DFT results

La2Ni3AgSi4 in P-4m2, neutral Ag-on-Si antisite (site 1 of 3), 30-atom cell; HSE06; DOS within ~0.4 eV of EF 0.412 states/eV per atom
orthorhombic Y4FeGe8 in Pmm2, #25, neutral germanium-site vacancy (site 4 of 8), 26-atom cell; r²SCAN; largest host-atom relaxation distance 0.113 angstrom